DFT results

We ran r2SCAN on a neutral native Al interstitial in Al$_{5}$Ru (I4/mcm, No. 140) (in the ruthenium-rich limit, using a cell of 24 atoms) and found that its E$_{form}$ is 1.40 eV.
When a neutral H interstitial in Ba5Mg4In4 (P-1) (26-atom cell) is calculated with vdW-DF-cx, the density of states N(E) averaged over approximately E$_{F}$ ± 0.4 eV is 0.763 states/eV per atom.
When a (1 1 0)-oriented surface of AgAuScY (P4mm, No. 99) (4.9-Å-thick slab) is calculated with r2SCAN, the surface formation energy is 1.11 J/m^2.
We ran HSE12 on Ag$_{2}$AlGaTe$_{4}$ (P2$_{1}$, No. 4) and found that its computed energy gap is 1.85 eV.
When a Ga-for-In substitution (12-fold site) in CeIn$_{5}$Ir (P4/mmm, No. 123) (1 in every 20 substituted) is calculated with PBEsol+SOC (remark: doubtful), the total magnetic moment per cell is 2.617 μ_B.
When a (1 1 0)-oriented surface of D4 silver antimony ditelluride (12.0-Å-thick slab) is calculated with PBEsol (remark: doubtful), the vacuum work function is 4.28 eV.
When a neutral Se-on-Br antisite (site 1 of 2) in Br$_{6}$SeTl$_{2}$ (I4/m, No. 87) (supercell size: 36 atoms, reference: pure elements) is calculated with WC (remark: doubtful: it includes the strain energy of another functional's geometry), the E$_{form}$ is 2.19 eV.
We ran HSE12s on a (1 0 0)-oriented surface of Mg$_{3}$Si$_{2}$ (P4$_{3}$2$_{1}$2, No. 96) (5.2-Å-thick slab) and found that its computed energy gap is 0.00 eV.
We ran SOGGA on a Sn-for-Te substitution in 1T-platinum ditelluride (2.78% Sn substitution) and found that its density of states N(E) averaged over approximately E$_{F}$ ± 0.4 eV is 0.356 states/eV per atom.
When Ga substituting for Co (site 2 of 2) in Co2Si (Pnma) (1 in 16) is calculated with HSE06 (remark: doubtful: the cell isn't fully relaxed), the density of states N(E) averaged over approximately E$_{F}$ ± 0.4 eV is 0.204 states/eV per atom, the spin polarization ratio near the Fermi energy is 10.57 %, the total magnetic moment per cell is 14.94 μ_B and the largest local magnetic moment (spin contribution) is 1.567 μ_B.
We ran r²SCAN+SOC on a Cl-for-P substitution in PV$_{3}$ (Pm$\bar{3}$n, No. 223) (1 in every 8 substituted) and found that its density of states N(E) averaged over approximately E$_{F}$ ± 0.4 eV is 0.545 states/eV per atom.
We ran optB86b-vdW on Cu$_{3}$MnN (Pm$\bar{3}$m, No. 221) and found that its density of states N(E) averaged over approximately E$_{F}$ ± 0.4 eV is 0.680 states/eV per atom, its spin polarization ratio near the Fermi energy is -50.14 % and its largest local magnetic moment (spin contribution) is 3.732 μ_B.
We ran PBEsol on IrSbTe (P213) and found that its volume per atom is 21.9 A^3/atom.
We ran LDA on a neutral native Cd interstitial in K$_{4}$CdCl$_{6}$ (tetrapotassium cadmium hexachloride) (R$\bar{3}$c, No. 167) (44-atom simulation cell) and found that its computed widest band gap in the vicinity of the Fermi level is 1.986 eV and its computed energy gap between occupied and unoccupied states is 1.976 eV.
When a neutral La vacancy (12-fold site) in LaAuAl (Imm2) (24-atom cell, from the pure elements) is calculated with SevenNet-0 (machine-learned potential), the E$_{form}$ is 2.23 eV.
We ran r2SCAN on Ag substituting for Hg in Ca2HgSn (Fm-3m) (1 in 8) and found that its computed energy gap between occupied and unoccupied states is 0.000 eV.